DFT results

We ran DFT-r2SCAN on Zr6NaC2 [P-3m1, No. 164] (remark: the magnetic order is undecided) and found that its net magnetic moment μ is 0.0 μ_B/atom. When La5NSe4 [C2/m, No. 12] is calculated with DFT-r2SCAN, the net magnetic moment μ is 0.0 μ_B/atom. We ran r2SCAN+rVV10 on LaLi6Sb2As [R3m, No. 160] and found that its net magnetic moment μ is 0.0 μ_B/atom. We ran DFT-r2SCAN on Be3B7N7Te3 [P-3, No. 147] and found that its net magnetic moment μ is 0.0 μ_B/atom. When BeSe [P6_3/mmc, No. 194] is calculated with DFT-HSE06, the net magnetic moment μ is 0.0 μ_B/atom. When Ga4Zr10Sc2C7Br [R-3m, No. 166] is calculated with DFT-PBEsol, the net magnetic moment μ is 0.0 μ_B/atom. When Ir4BiPb3O14 [Pmma, No. 51] is calculated with DFT-r2SCAN, the net magnetic moment μ is 0.0 μ_B/atom. We ran DFT-r2SCAN on RuO3 [R-3c] (remark: the magnetic order is undecided) and found that its net magnetic moment μ is 0.0 μ_B/atom. When Cr3Ru2InGe [P4/nmm] is calculated with DFT-r2SCAN (remark: the magnetic order is undecided), the net magnetic moment μ is 0.0 μ_B/atom. When BaCa2Pb4S7 [C2/m] is calculated with r2SCAN+rVV10, the net magnetic moment μ is 0.0 μ_B/atom. When Si37C35 [P3m1, No. 156] is calculated with r2SCANh, the net magnetic moment μ is 0.0 μ_B/atom. We ran DFT-r2SCAN on LiRhAl2 [Fm-3m] and found that its net magnetic moment μ is 0.0 μ_B/atom. When ordered In0.125Al0.875Sb [Pmn2_1, No. 31] is calculated with r2SCAN+rVV10, the net magnetic moment μ is 0.0 μ_B/atom. We ran DFT-r2SCAN on ScHf4C5 [I4/m] and found that its net magnetic moment μ is 0.0 μ_B/atom. When Fe2La3Sb6 [P2/c, No. 13] is calculated with DFT-r2SCAN, the net magnetic moment μ is 0.0 μ_B/atom. When AlZnSbTe [P222_1, No. 17] is calculated with DFT-r2SCAN, the net magnetic moment μ is 0.0 μ_B/atom.